[ωB97M-V//r2SCAN+rVV10] otherwise hydrogen-terminated Si(001) 2x1 surface, reaction Ge2H5* → GeH* + GeH4(g) (elimination from an adsorbed fragment; the group's GeH3 leaves with one of its own H atoms) at the two atoms of one dimer (Si-Ge2H5 and Si-H), 2.36 nm² supercell (remark: not checked against measurements; the saddle covers only part of the step): reaction barrier referenced to the starting point of the path = 1.60 eV, reverse barrier from an intermediate = 0.20 eV, overall reaction barrier, maximum energy rise from any state to a subsequent state, including product desorption = 1.74 eV
[ωB97M-V/SMD//B3LYP-D4 with no outer waters] [Au(OH)2]- in aqueous media, singlet state, linear geometry: HOMO energy = -9.038 eV, lowest unoccupied molecular orbital (LUMO) energy (state may be diffuse) = 1.169 eV, solvation energy ΔE_solv in implicit solvent = -281.1 kJ/mol, dipole moment relative to the centre of mass = 2.64 D
[PBE0-D3(BJ)/SMD//B3LYP-D4] splitting of the silicon model compound SiH2(SiH3)-SiH3 at the Si-Si bond by the NH2O⁻ anion in water, extra explicit waters: 3, etchant: 1 M, mechanism: associative (remark: this method missed its lab check; the change with temperature is unreliable): log10(k_Eyring/s⁻¹) per bond at 80 °C with 1 mol/L etchant = 0.7
[CCSD(T)//ωB97X-D3(BJ)] gas-phase dissociative electron attachment e⁻ + SiCl2(NMe3) → SiCl(NMe3) + Cl⁻ (remark: not checked against measurements): 0 K thermochemical threshold energy = 0.90 eV
[r²SCAN] H_i near the m-HfO2(001)/a-SiO2 interface, 5.6 Å deep in monoclinic HfO2 as measured from interface 2, binding 1 O when charged +1 and 3 Hf when charged -1 (remark: one site in one model; a metastable level in HSE06; the H stays a proton, with its electrons on the stack's own atoms; the same calculation in HSE06 missed its lab check): (+1/0) charge transition level above the VBM of monoclinic HfO2 = 4.50 eV
[r2SCAN-D4//ωB97X-D3(BJ)] gaseous Ru(OMe)3⁺, triplet, cation of: trimethoxoruthenium (remark: the singlet is spin-contaminated, so the true gap may differ much): electronic energy difference (singlet minus triplet) = 0.21 eV
[rev-vdW-DF2 on r2SCAN+rVV10 geometries] single Sn atom on freestanding graphene containing a 21.8° tilt grain boundary composed of 5-7 rings (remark: not checked against measurements): barrier to cross the sheet from its landing position = 7.61 eV
[transition-state theory on r2SCAN+rVV10] clean TiN(100), reaction AlMe3 → AlMe2* + Me* (AlMe3 = trimethylaluminium), 10 Pa gas pressure, 1.16 nm² cell (remark: this method missed its lab check on sticking probabilities; with estimated vibrations): log10(A / s⁻¹) for the reaction from the adsorbed state at 250 °C = 12.8, log10 k_fwd (k_fwd in s⁻¹, adsorbed reactant) at 250 °C = -1.9
[r2SCAN with semicore states] amorphous In2O3 (a-In2O3), In atom (bonded to 6 O at 2.08 to 2.37 Å), pristine, quenched model 2 (remark: such values missed their lab check, which had only other elements; a learned potential made the glass): indium-115 quadrupolar coupling C_Q = -260 MHz
[HSE06 on r2SCAN geometries] amorphous InGaZnO4 with a low mass density of 5.24 g cm⁻³, O atom (bonded to 2 In and 1 Ga; 3.66 Å from the defect) at an O vacancy holding two H (charge +2; as one H on metal and a hydroxyl; the missing O was bonded to 2 Ga and 1 Zn; nearest metals Ga at 1.9 Å, Ga at 1.9 Å, Zn at 2.6 Å, In at 3.6 Å and Ga at 3.8 Å) (remark: such values missed their lab check; a learned potential made the glass): electric quadrupole coupling constant C_Q of the O-17 nucleus = 5.75 MHz
[r2SCAN+rVV10] NH3 over fluorinated m-ZrO2(001) (7.5 F_br per nm²), molecularly adsorbed at 0.93 per nm²: shortest bond from adsorbate N to surface Zr = 2.37 Å, shortest N-H···O hydrogen bond length, from adsorbate H to acceptor O = 2.20 Å, largest change in d(N–H) from the free to the adsorbed molecule = 0.008 Å
[HSE06] zinc-blende GaAs (F-43m), vacancy of As next to a vacancy of Ga, charge +1, spin 1/2, about Cs symmetry, nucleus: Ga with 4 As at 2.44 to 2.48 Å, 2.45 Å from the atom with the most spin, mean of 2 alike (remark: sensitive to the k-mesh; the isotropic part lacks core polarization): isotropic hyperfine parameter a(⁶⁹Ga) = -37.8 MHz, anisotropic part (A∥ − a_iso)/2 of the ⁶⁹Ga hyperfine interaction = 7.25 MHz
[ωB97X-D3(BJ)] gaseous AlCpCl2⁺, doublet, cation of: dichloro(cyclopentadienyl)aluminium: zero-point vibrational energy (ZPVE) = 2.356 eV
[r²SCAN] MgO, H in an interstitial position (H_i), charge +1, C3v symmetry, local vibrational mode: the highest of 2, mainly a stretch of O-H: single-mode anharmonic fundamental ν_01 = 3209 cm-1, anharmonic wavenumber of the first overtone = 6154 cm-1, anharmonic fundamental frequency with H replaced by D = 2391 cm-1, anharmonic H/D frequency ratio = 1.342, relative anharmonic shift from the harmonic wavenumber = -7.1 %
[ωB97X-D3(BJ)] gas-phase reaction CoCp(CO)2 + SiCl(OSiH3)3 → CoCl(CO)2 + Si(OSiH3)3(cyclo[CHCHCHCHCH]), second reactant: a molecular model of a chloride; surface modeled: silica: interatomic distance R(Co-Cl) of the newly created bond in the first product = 2.14 Å, Mayer bond order of the first product's new cobalt–chlorine bond = 0.91, Hirshfeld charge of Co in the first product = 0.17 e, Si–C internuclear separation for the new bond in the second-listed product = 1.87 Å, Mayer bond order of the new Si-C bond in the second product = 0.98, q(Si) (Hirshfeld, reaction site, second product) = 0.56 e
[r2SCAN+rVV10] layered hexagonal (held flat) AlN with Sc on 16.7% of the cation sites, with the dopants filling whole columns along c, stress-free, Al40Sc8N48 cell: crystal volume per cation-sublattice site = 20.62 Å³, c/a = 1.267
[r²SCAN] monoclinic (P21/c) ZrO2 with Sr on 6.25% of the cation sites and Mo on 6.25% of the cation sites, stress-free, one quasi-random Zr28Sr2Mo2O64 cell (remark: not checked against measurements): computed energy band gap (counting any defect levels) = 2.46 eV
[PBEsol on r2SCAN geometries] extra Al atom in H-free amorphous silicon oxycarbide with 9% C, total charge +1, E_F halfway between the band edges, sample mean over cells with the metal at each cell's lowest-energy site (remark: not checked against measurements; the glass is a bond-switching model; the glass settled further in some cells): E_sol (ref. bulk Al) = 0.59 eV, E_sol (ref. free Al atom) = -3.22 eV
[r2SCAN+rVV10] clean Cu(111) surface, surface Cu atom (bonded to 9 Cu, and to Si of the adsorbate; 0.1 Å above the adsorbate-free surface's top heavy atom; one of 2 alike) beside the adsorbed product of the step SiMe3(NMe2) → SiMe3* + NMe2*, surface coverage 1.14 nm⁻² (remark: the product may have lower forms): length of the shortest copper–copper bond = 2.45 Å, d_max(Cu–Cu) = 2.56 Å, Cu–Si bond length to the adsorbate = 2.59 Å
[rev-vdW-DF2//r2SCAN+rVV10] α-Al2O3(0001) slab with a fluorinated surface holding 10.2 F per nm², reaction Al* + 3 F* + 3 Hacac(g) → Al vacancy + Al(acac)3(g) + 3 HF(g) at a top Al atom (originally bonded to 3 F and 3 O), for a reconstructed variant of the surface, lateral cell area 1.37 nm² (remark: r2SCAN+rVV10 missed its lab check on which materials etch; the starting site has a lower form; the surface has many rebuilt forms, and lower ones may exist): overall ΔE per removed atom = 3.12 eV
[optB88-vdW//rev-vdW-DF2] cyclo[CH(O)CHCHCHCHCH] adsorbed on Ru(0001) (remark: the same calculation in rev-vdW-DF2 missed its lab check): E_form (ref. H2O(g), CH4(g), H2(g)) = 4.71 eV
[HSE06] β-Si3N4 (#176), Si-site Y (Y_Si), charge 0, spin 1/2, about Cs symmetry, nucleus: Si with 4 N at 1.71 to 1.75 Å, 1.73 Å from the atom with the most spin: atomic spin population (Voronoi partitioning) = -0.001 electrons, net s-electron spin within the atom's projector augmented-wave sphere = -0.003 electrons, p-projected spin magnetization within the atom's PAW sphere = -0.008 electrons, integrated d spin density inside the atomic PAW sphere = 0.005 electrons
[PBE0-D3(BJ)//ωB97X-D3(BJ)] dissociative electron attachment to gas-phase AsH2 yielding AsH⁻ + H (remark: not checked against measurements): 0 K thermochemical threshold energy = 1.85 eV
[r2SCAN+rVV10] free-standing rutile (P42/mnm) TiO2(001) slab with 10 cation layers, 2×2 cell, with 2 × (O replaced by 2 F) on each face per 84 Å² cell (remark: not checked against measurements): relative change in interlayer spacing from the bulk value for cation layers 1 and 2 (layer 1 at the surface, mean of the two faces) = -29.2 %, relative change in interlayer spacing from the bulk value for cation layers 2 and 3 (layer 1 at the surface, mean of the two faces) = 26.1 %, relative change in interlayer spacing from the bulk value for cation layers 3 and 4 (layer 1 at the surface, mean of the two faces) = -19.9 %, relative change in interlayer spacing from the bulk value for cation layers 4 and 5 (layer 1 at the surface, mean of the two faces) = 19.4 %, relative change in interlayer spacing from the bulk value for cation layers 5 and 6 (layer 1 at the surface, mean of the two faces) = -17.6 %
[B2GP-PLYP-D3(BJ)//ωB97X-D3(BJ)] gas-phase electron-impact dissociative ionization SnCl3(OSiH3) + e⁻ → SiH3O⁺ (rearranged) + SnCl3 + 2e⁻ (remark: not checked against measurements): 0 K thermochemical threshold energy = 9.98 eV
[rev-vdW-DF2] cyclo[C(CH2)CHCHCHCH]* + * → cyclo[C(CH)CHCHCHCH]* + H* over Rh(211): C–H distance in the transition state, breaking bond = 1.68 Å, absolute value of the transition-state imaginary frequency, frozen slab = 773 cm-1, net Bader charge of the adsorbate at the transition state = -0.30 e, zero-point energy contribution to the forward activation barrier = -0.15 eV
[r2SCAN ΔSCF on r2SCAN+rVV10 geometries] bare (010) surface of NiSi (space group Pnma, b < a and b < c), Si atom (bonded to 4 Br) of intact adsorbed SiBr4, surface coverage 0.89 nm⁻² (remark: its lab check passed, but had no case like this; the thin slab distorts; the surface is metastable, as it has a lower form; at best metastable, as a reacted form is lower): Si 2p3/2 BE (vs. E_F, one-point calibration to experiment) = 102.75 eV, XPS chemical shift of Si 2p3/2 from the substrate component = 3.18 eV, Si 2p3/2 XPS shift due to initial-state effects, measured from the substrate's own peak = 3.08 eV, final-state component of the Si 2p3/2 CLS (referenced to the substrate line) = 0.10 eV
[PBEsol on r2SCAN+rVV10 geometries] rutile TiO2, (101) film clamped to the lattice of SnO2, space group Pc, the ideal rutile cell's axes (remark: not checked against measurements): average titanium Born charge along a = 5.40 e, average Z*_bb(Ti) = 5.48 e, average c-axis Born charge of titanium = 7.19 e, average oxygen Born charge along a = -2.70 e, average Z*_bb(O) = -2.74 e, average c-axis Born charge of oxygen = -3.59 e
[rev-vdW-DF2] coherent epitaxial Ta film on Al(111) (remark: the same calculation in r2SCAN+rVV10 missed its lab check on wetting): layer 1 addition energy per atom, relative to the equilibrium bulk metal (negative: wets) = 0.82 eV, incremental formation energy per atom of layer 2 vs. unstrained bulk metal = -0.02 eV, incremental formation energy per atom of layer 3 vs. unstrained bulk metal = 0.16 eV, difference in surface energy between the 1 ML-covered and clean substrate, film atoms referenced to the bulk metal = 1.87 J/m², average energy per atom to desorb the whole first monolayer as free atoms = 7.43 eV, ΔE_bury per atom (first ML beneath one substrate layer) = -0.98 eV
[optB88-vdW//rev-vdW-DF2] CH3NH2 adsorbate on (021)-oriented C49 TiSi2 terminated by its Si plane (lattice constants a < c < b) (remark: the same calculation in rev-vdW-DF2 missed its lab check): adsorption energy (negative values indicate binding) = -1.00 eV, E_form (ref. CH4(g), NH3(g), H2(g)) = 0.03 eV
[harmonic transition-state theory on RPBE//rev-vdW-DF2] splitting of surface-bound OH into adsorbed hydrogen and oxygen atoms on Si-terminated CoSi2(111): log10 k_f(200 °C) in s⁻¹ = 2.3, log10 k_f(300 °C) in s⁻¹ = 4.0, log10 k_f(400 °C) in s⁻¹ = 5.2, common logarithm of the rate constant of the back reaction in s⁻¹ per site, at 300 °C and unit coverages = 6.9
[HISS + transition-state theory with r2SCAN prefactors] an O vacancy holding two H in amorphous Ga-Zn oxide (Ga:Zn = 1:1), mean over sites (remark: a learned potential made the glass; not checked against measurements): log10 of the lowest-barrier hop rate per second, two H on metals → one H on metal + hydroxyl, charge 0, 100 °C = -9.2, log10 of the lowest-barrier hop rate per second, two H on metals → one H on metal + hydroxyl, charge 0, 250 °C = -2.9, log10 of the lowest-barrier hop rate per second, two H on metals → one H on metal + hydroxyl, charge 0, 400 °C = 0.7